Computed values

Compound  Symmetry  Method  Tuned fraction of short-range exact exchange [%]  Mean-square spread of the Wannier orbital chosen for optimal tuning [Å²]
hexagonal RaScBO3F2  P-62c  an optimally tuned hybrid (PBE-based)  32.7  1.12